Computed values

r2SCAN+rVV10 predicts that BiGa2O5 (P21/c) has a formation energy per atom of -1.72 eV atom⁻¹. r2SCAN meta-GGA predicts that pyrite-type germanium oxide(201) surface has a surface energy per unit area of 1.12 J m⁻². r2SCAN meta-GGA predicts that VPd2O6 (P4_2/mnm) has a magnetic moment of 0.00 μ_B/atom. r2SCAN meta-GGA gives Co3TaB2 (P6_3/mmc) (remark: the magnetic order is undecided) a magnetic moment of 0.10 μ_B/atom. r2SCAN+rVV10 gives ZrNi2Te3 (P2_1/m) a volumetric mass density of 6.83 g cm⁻³, an energy above the convex hull of competing phases of 22 meV per atom, an E_coh per atom of 4.47 eV atom⁻¹ and a D(EF) of 0.69 per eV per atom. r2SCAN+rVV10 gives rhombohedral arsenic a volumetric mass density of 5.67 g cm⁻³, an energy above the convex hull of competing phases of 0 meV per atom, an E_coh per atom of 3.06 eV atom⁻¹ and a D(EF) of 0.09 per eV per atom. Experimentally, it has a density of 5.72 g/cm³ (A7, 298 K) and a cohesive energy of 72.3 kcal/mol. r2SCAN meta-GGA predicts that SnZnCaN2 (R3m) has a volumetric mass density of 5.58 g cm⁻³, an energy above the convex hull of competing phases of 47 meV per atom and an E_coh per atom of 3.75 eV atom⁻¹. r2SCAN meta-GGA gives Cu2CrO5 (C2/c) a K0 of 102 GPa. r2SCAN meta-GGA predicts that Nb2N (Pnnm) has a formation energy per atom of -1.02 eV atom⁻¹. In experiments on Nb2N (phase not stated), the formation enthalpy is -253.1 kJ/mol, or -0.8744 eV/atom (298 K). G₀W₀@HSE06 with spin-orbit coupling predicts that SnCa2N2 (Cmce) has a signed inversion gap at the G0W0 level (negative when bands are inverted) of 0.24 eV, a G₀W₀ margin of the topological class of 0.24 eV and a lasting inversion energy from one-shot GW of 0.24 eV. r2SCAN+rVV10 predicts that AlZnMgLiTe4 (I-4) has an average volume per atom of 30.0 Å³ per atom. r2SCAN meta-GGA gives α-bismuth trioxide (P2_1/c) a volumetric mass density of 9.27 g cm⁻³, an energy above the convex hull of competing phases of -44 meV per atom and an E_coh per atom of 3.90 eV atom⁻¹. In experiments on it, the density is 9.371 g/cm³ (α (bismite), 298 K, X-ray density) and the cohesive energy is 3.61 eV per atom (heats of formation). r2SCAN meta-GGA predicts that GaHf3N5 (C2/m) has a volumetric mass density of 10.01 g cm⁻³ and an E_coh per atom of 6.62 eV atom⁻¹. r2SCAN meta-GGA predicts that CuAgC (R3) has a magnetic moment of 0.00 μ_B/atom. r2SCAN+rVV10 gives Hf2SnO6 (P21/c) a volumetric mass density of 8.72 g cm⁻³, an energy above the convex hull of competing phases of 39 meV per atom and an E_coh per atom of 6.96 eV atom⁻¹. r2SCAN+rVV10 gives trilithium bismuthide (P6_3/mmc) a magnetic moment of 0.00 μ_B/atom. r2SCAN+U gives OsFeNa2O6 (P2_1/c) an average volume per atom of 10.8 Å³ per atom. HSE06+D3 predicts that YSbSe4 (Pc) has a formation energy per atom of -1.07 eV atom⁻¹. r2SCAN meta-GGA predicts that SrK3F5 (P2_1/m) has a volumetric mass density of 2.98 g cm⁻³ and an E_coh per atom of 4.30 eV atom⁻¹. HSE06 hybrid DFT predicts that Al2MnTe4 (P-3m1) has a calculated bandgap energy of 0.88 eV. HSE06 hybrid DFT predicts that ThCu2O4 (I4_1/a) has a calculated minimum vertical gap between the valence and conduction bands of 3.40 eV and a calculated band gap with SOC of 3.36 eV. HSE06 hybrid DFT predicts that BiBa2SbO6 (Fm-3m) has a calculated minimum vertical gap between the valence and conduction bands of 4.02 eV. r2SCAN meta-GGA gives KRbO (R-3m) a calculated bandgap energy of 1.88 eV. r2SCAN+rVV10 gives Sn2ZnSb2(013) surface (Imma) a surface energy per unit area of 0.68 J m⁻².